First-principles data

α-quartz SiO$_{2}$ (space group No. 154), Ge dopant on a Si site neighboring the H interstitial, spin magnetic moments of 1 and 0 μB in charge states 0 and -1, respectively | DD-r2SCAN + one-dimensional multiphonon theory with HSE06 coupling (remark: it has rearranged away from the named sites; one charge is never the lowest (negative U); such values missed their lab check badly, and real capture can be far faster) | direct multiphonon capture cross-section at 300 K (electron capture at charge 0): 7.9e-23 cm²
a-InGaZnO (In:Ga:Zn = 3:1:1), O atom (bonded to 4 In at 2.14 to 2.24 Å), non-defective cell, melt-quench realization 6 | r2SCAN meta-GGA (remark: such values missed their lab check; a learned potential made the glass) | quadrupole coupling C_Q of ¹⁷O: -1.73 MHz | field-gradient asymmetry η: 0.89
β-Si3N4(0001) with 6.0 NH2 and 6.0 NH per nm², reaction N-H* + ZnMe2 → N-ZnMe* + CH4 (first ligand exchange), 1.50 nm² cell | rev-vdW-DF2//r2SCAN+rVV10 (remark: not checked against measurements) | adsorption energy before reaction (negative if bound): -0.42 eV | reaction energy (from the separated reactants to the separated products): -0.73 eV | reaction energy (from the separated reactants to the separated products, at the best site found): -0.82 eV | reaction energy (from the separated reactants to the adsorbed products, before desorption): -0.87 eV | desorption energy of the gaseous product: 0.14 eV
ZrN (space group No. 225), vacancy-mediated Pd diffusion, replacing nitrogen, with a nitrogen-site vacancy as its partner | RPBE on r2SCAN geometries (remark: not checked against measurements; activation energies built on it missed their lab check) | migration barrier (in all three dimensions): 3.12 eV | top of the highest hop in which the guest moves (above the lowest guest-vacancy pair): 2.36 eV
Ge(100)-(2×1) surface with every surface dimer terminated by one Cl per atom, etch step (*Ge)GeCl3 + Br(g) → *Ge• + GeBrCl3(g) (Br• breaking the last Ge-Ge back bond; once the site has reacted with 2 Cl2), surface area of 1.28 nm² per cell | HSE06-D3(BJ)//r2SCAN+rVV10 with a ωB97M-V cluster correction (remark: r2SCAN+rVV10 missed its lab check on barriers; includes the strain of a crowded layer; semilocal DFT tends to lower or remove radicals' barriers; without the halogen atom's spin-orbit coupling) | transition-state energy (relative to the separated reactants): 0.43 eV
monoclinic HfO2 (space group P21/c), C on O's site next to Lu on Hf's site, charge +2, spin 1/2, on the O site with 3 Hf at a mean 2.08 Å, about C1 symmetry, nucleus: Hf with 7 O at 2.08 to 2.20 Å, 2.91 Å from the atom with the most spin | r2SCAN on HSE06 geometries | net spin on the atom (in its Voronoi cell): 0.011 electrons
the reaction (CH3)3CNH2* → CH3C(CH2)(CH3)NH2* + H* on Rh(111) precovered with 3.0 CH2CHCH2 per nm², 1.01 nm² cell | optB88-vdW//rev-vdW-DF2 (remark: the same calculation in rev-vdW-DF2 missed its lab check on clean surfaces' barriers) | energy of the transition state less that on the clean surface, both relative to the gas: 0.98 eV
silicon (100) surface in the 2×1 reconstruction with one fluorine atom bonded to each dimer atom, C atom (in C5H5N; bonded to H and 2 C; one of 3 alike) of reacted pyridine (inserted into a surface Si-Si bond), adsorption density 0.85 nm⁻² | r2SCAN ΔSCF on r2SCAN+rVV10 geometries (remark: not checked against measurements; other products may be lower) | core-level C 1s binding-energy shift (relative to C bonded to H and 2 C in gaseous pyridine, a mean over 3 such atoms): -0.67 eV | initial-state part of the C 1s shift (relative to C bonded to H and 2 C in gaseous pyridine, a mean over 3 such atoms): 1.02 eV | final-state (screening) part of the C 1s shift (relative to C bonded to H and 2 C in gaseous pyridine, a mean over 3 such atoms): -1.69 eV
VN (space group P-6m2), Bi migration by the vacancy mechanism, on N's site, paired with a vacancy of N | r2SCAN meta-GGA (remark: not checked against measurements; a structure wasn't relaxed in its final electronic state) | solute-vacancy binding energy (positive if they attract): 1.02 eV
Al (space group No. 225), randomly distributed substitutional Mg on Al sites, N$_{defects}$/N$_{sites}$ = 25.0/100 | DFT (PBEsol) | typical distance from Mg to the nearest Mg: 2.94 Å | typical distance from Mg to the nearest Al: 2.88 Å | typical distance from Al to the nearest Al: 2.84 Å
GaN, Mn dopant on a Ga site neighboring the H interstitial, charge 0, spin 5/2, about C3v symmetry, nucleus: Ga with 4 N at 1.94 to 1.99 Å, 4.46 Å from the atom with the most spin | PBEsol on HSE06 geometries | quadrupole coupling eQVzz/h of ⁶⁹Ga: 10.1 MHz | net spin on the atom (in its Voronoi cell): 0.017 electrons
GaAs, Si dopant on a Ga site neighboring the Ga vacancy, charge 0, spin 1, about C1 symmetry, nucleus: Ga with 4 As at 2.45 to 2.47 Å, 2.45 Å from the atom with the most spin | HSE06 hybrid DFT (remark: the ground state is unsure) | net spin on the atom (in its Voronoi cell): 0.014 electrons | net s spin on the atom (in its PAW sphere): -0.004 electrons | net p spin on the atom (in its PAW sphere): 0.004 electrons | net d spin on the atom (in its PAW sphere): 0.009 electrons